compound  space group  functional  remark  E_form [eV atom⁻¹]
BaSrO2  P4/mmm  RPA@r²SCAN  -  -2.87
Ti2RuNiAl2  P-6m2  OFR2  -  -0.51
GaAl3N3Sb  Amm2  HSE  doubtful: it includes the strain energy of another functional's geometry  -0.45
Sr2AgAuPd2Si4  C222  r²SCAN+rVV10  -  -0.59
CuAg2Al  I4/mmm  HSE  doubtful: it relaxed to a cell whose proportions differ from the given one's by over 8%  -0.05
PdCu4Sn  F-43m  PET-OMat-S (machine-learned potential)  -  -0.08
TaW3  P4/nmm  vdW-DF3-opt1  -  -0.10
TaNb2C3  P4/nmm  r²SCAN  -  -0.71
MgCdGe2P4  I-4  GGA-PBEsol  -  -0.20
CsLiZnSe2  I-4m2  PET-OMat-S (machine-learned potential)  -  -1.10
Ag3NO3S  R3c  r²SCAN  -  -0.44
Y2RuPtZn  Imm2  TM  doubtful: it includes the strain energy of another functional's geometry  -0.64
Sc4YAlN6  Amm2  WC  doubtful: it includes the strain energy of another functional's geometry  -1.82
BaCdAg2Zn  F222  GGA-PBEsol  doubtful: it relaxed to a cell whose proportions differ from the given one's by over 8%  -0.17
CaZrNb2B8  Immm  HSE  -  -0.77
SrScAgS3  Cmcm  GGA-PBEsol  -  -1.56